Calculations on a neutral Ge vacancy (site 3 of 9) in SnGe9 (space group Cm) (30-atom cell) with GFN1-xTB (tight binding) yield a density of states within about 0.4 eV of the Fermi energy of 0.250 states/eV per atom.